Calculated properties

formula & symmetry & functional & remark & mixing enthalpy with respect to P3m1 GaBNSb and P3m1 GaBNAs [meV atom⁻¹] \\
\hline
As1 B2 Ga2 N2 Sb1 & No. 8 & r²SCAN+D4 & doubtful: it includes the strain energy of another functional's geometry & 22.95 \\